Calculations on the Ba$_{2}$YbReO$_{6}$ (111) surface in Fm-3m (a half-occupied layer of Yb termination above BaO$_{3}$) with r2SCAN meta-GGA yield a surface energy σ of 1.28 J m⁻².
Calculations on the K$_{4}$ThMo$_{4}$O$_{16}$ (001) surface in I4$_{1}$/a (2 O termination above 2 O and 4 O) with r2SCAN meta-GGA yield a surface energy σ of 0.39 J m⁻².
Calculations on the (102) surface of YZnAsO in P4/nmm (ending in ZnO over As) with r2SCAN meta-GGA yield a surface energy σ of 0.75 J m⁻².
Calculations on the Gd$_{2}$Ni$_{2}$In (001) surface in Cmmm (a half-occupied layer of Gd termination above Ni$_{2}$In) with r2SCAN meta-GGA yield a surface energy σ of 1.47 J m⁻².
Calculations on the (001) surface of ZnTa2O6 in P42/mnm (ending in half a plane of ZnO2 over Ta) with r2SCAN meta-GGA yield a surface energy σ of 1.30 J m⁻².
Calculations on the (201) surface of Tm2Ni2Sn in P4/mbm (ending in Ni over Tm) with r2SCAN meta-GGA yield a surface energy σ of 1.25 J m⁻².
Calculations on the (0001) surface of Ba4Sr8Ca in R-3m (ending in Ba over Sr, Sr, Sr, Ba and Sr) with r2SCAN meta-GGA yield a surface energy σ of 0.43 J m⁻².
Calculations on the MnCo$_{3}$Ga$_{4}$ (104) surface in P4/mmm (MnCo$_{3}$Ga$_{4}$ termination above MnCo$_{3}$Ga$_{4}$) with r2SCAN meta-GGA yield a surface energy σ of 1.43 J m⁻².
With r2SCAN meta-GGA, we obtain for the LaBiO$_{4}$ (021) surface in C2/c (a half-occupied layer of O termination above O, a half-occupied layer of O and O) a surface energy σ of 0.72 J m⁻².
Calculations on the LaNiRhSbP (100) surface in P4/nmm (LaNiRhSbP termination above LaNiRhSbP) with r2SCAN meta-GGA yield a surface energy σ of 1.15 J m⁻².
In experiments on TiO2 (rutile, P42/mnm), the mean surface energy is 2.2 J/m² (surface enthalpy). Calculations on the rutile titanium(IV) oxide (100) surface (O termination above Ti) with r2SCAN meta-GGA yield a surface energy σ of 0.94 J m⁻².
Calculations on the SrCaCoF$_{7}$ (100) surface in Pnma (F termination above CaF$_{4}$) with r2SCAN+U yield a surface energy σ of 0.57 J m⁻².
Calculations on the Mg$_{2}$WO$_{5}$ (010) surface in Cmcm (2 O termination above 2 Mg) with r2SCAN meta-GGA yield a surface energy σ of 0.75 J m⁻².
Calculations on the AlRuO$_{4}$ (001) surface in P2$_{1}$/c (2 O termination above AlRu) with r2SCAN meta-GGA yield a surface energy σ of 1.64 J m⁻².
With r2SCAN meta-GGA, we obtain for the ScIr$_{3}$Si$_{7}$ (10-11) surface in R-3c (a half-occupied layer of IrSi termination above Si, Si, IrSi and Sc) a surface energy σ of 1.94 J m⁻².
With r2SCAN meta-GGA, we obtain for the double perovskite Sr$_{2}$NdBiO$_{6}$ (11-3) surface (O (out of 3 O) termination above 2 O (out of 3 O) and O) a surface energy σ of 1.03 J m⁻².
With r2SCAN meta-GGA, we obtain for the (101) surface of Y2Ru2In in Immm (ending in half a plane of In over Y) a surface energy σ of 1.52 J m⁻².
Calculations on the CuC$_{5}$N$_{2}$H$_{5}$I (110) surface in P-1 (I termination above H) with r2SCAN+rVV10 yield a surface energy σ of 0.16 J m⁻².
With r2SCAN meta-GGA, we obtain for the (11-2) surface of Pd5Ge in C2/m (ending in 2 Pd over PdGe) a surface energy σ of 1.29 J m⁻².
With r2SCAN+rVV10, we obtain for the RbAuUSe$_{3}$ (010) surface in Cmcm (a half-occupied layer of Rb termination above 2 Se) a surface energy σ of 0.36 J m⁻².
With r2SCAN+rVV10, we obtain for the BaLaBi$_{2}$S$_{6}$ (011) surface in P2$_{1}$/c (S termination above S and Bi) a surface energy σ of 0.75 J m⁻².
With r2SCAN meta-GGA, we obtain for the (001) surface of Zr2CuSi4 in Cmcm (ending in Zr2CuSi4 over Zr2CuSi4) a surface energy σ of 1.83 J m⁻².
Calculations on the PrAgPb (10-10) surface in P6$_{3}$mc (a half-occupied layer of Pr termination above AgPb) with r2SCAN meta-GGA yield a surface energy σ of 1.18 J m⁻².
With r2SCAN meta-GGA, we obtain for the ilmenite-type zinc metasilicate (10-11) surface (O termination above Si) a surface energy σ of 1.10 J m⁻².
With r2SCAN meta-GGA, we obtain for the NbVP (210) surface in Pnma (P termination above Nb) a surface energy σ of 1.95 J m⁻².
With r2SCAN meta-GGA, we obtain for the (010) facet of CuTiF$_{6}$ (copper(II) hexafluorotitanate) in P-1 (F termination above 2 F) a surface energy σ of 0.21 J m⁻².
Calculations on the (001) facet of LaPO$_{4}$ (lanthanum(III) phosphate) in P2$_{1}$/c (a half-occupied layer of O termination above La) with r2SCAN meta-GGA yield a surface energy σ of 0.85 J m⁻².
Calculations on the (001) surface of BaLu2O4 in Pnma (ending in O over BaO) with r2SCAN meta-GGA yield a surface energy σ of 1.01 J m⁻².
With r2SCAN meta-GGA, we obtain for the CrNiB$_{3}$ (110) surface in Cmcm (Cr termination above Ni) a surface energy σ of 2.68 J m⁻².
With r2SCAN meta-GGA, we obtain for the YRhSi (001) surface in Pnma (Y termination above Si) a surface energy σ of 1.71 J m⁻².
With r2SCAN meta-GGA, we obtain for the BaRhN (101) surface in P4$_{2}$/mmc (a half-occupied layer of Rh termination above Ba) a surface energy σ of 0.96 J m⁻².
With r2SCAN meta-GGA, we obtain for the NiNb$_{3}$Se$_{6}$ (0001) surface in P6$_{3}$22 (a half-occupied layer of Ni termination above 3 Se) a surface energy σ of 0.43 J m⁻².